Calculated properties

AuGaNi₂ in P4/mmm
functional: r2SCAN
ρ_ph(300 K) in the ab plane: 35.11 μΩ cm
phonon contribution to the c-axis resistivity at 300 K: 26.30 μΩ cm
e-ph coupling constant: 0.134
electronic mean free path ℓ at 300 K: 10.60 nm

CuNiTe in P4/nmm
functional: r2SCAN
ρ_ph(300 K) in the ab plane: 28.52 μΩ cm
phonon contribution to the c-axis resistivity at 300 K: 36.46 μΩ cm
e-ph coupling constant: 0.469
electronic mean free path ℓ at 300 K: 4.392 nm

InTi₃Zn₂ in P4/mmm
functional: r2SCAN
ρ_ph(300 K) in the ab plane: 30.68 μΩ cm
phonon contribution to the c-axis resistivity at 300 K: 50.13 μΩ cm
e-ph coupling constant: 0.388
electronic mean free path ℓ at 300 K: 3.734 nm

NPTi₂ in R3m, on the lattice of Ti2NAs
functional: PBEsol
remark: doubtful
ρ_ph(300 K) in the ab plane: 24.51 μΩ cm
phonon contribution to the c-axis resistivity at 300 K: 26.65 μΩ cm
e-ph coupling constant: 0.115
electronic mean free path ℓ at 300 K: 22.43 nm

Ni₃W in P6₃/mmc, on the lattice of WIr3
functional: PBEsol
ρ_ph(300 K) in the ab plane: 53.28 μΩ cm
phonon contribution to the c-axis resistivity at 300 K: 119.6 μΩ cm
e-ph coupling constant: 0.465
electronic mean free path ℓ at 300 K: 2.873 nm

Nb2PtAu in I4/mmm
functional: r2SCAN
ρ_ph(300 K) in the ab plane: 13.53 μΩ cm
phonon contribution to the c-axis resistivity at 300 K: 14.62 μΩ cm
e-ph coupling constant: 0.465
electronic mean free path ℓ at 300 K: 7.368 nm

CdMg₂PtSr in I4mm, on the lattice of SrMg2PtIn
functional: r2SCAN
ρ_ph(300 K) in the ab plane: 15.03 μΩ cm
phonon contribution to the c-axis resistivity at 300 K: 14.91 μΩ cm
e-ph coupling constant: 0.332
electronic mean free path ℓ at 300 K: 10.70 nm

Cu₄Ga₂Y in I4/mmm, on the lattice of YCu4Al2
functional: r2SCAN
ρ_ph(300 K) in the ab plane: 18.81 μΩ cm
phonon contribution to the c-axis resistivity at 300 K: 18.56 μΩ cm
e-ph coupling constant: 0.372
electronic mean free path ℓ at 300 K: 8.155 nm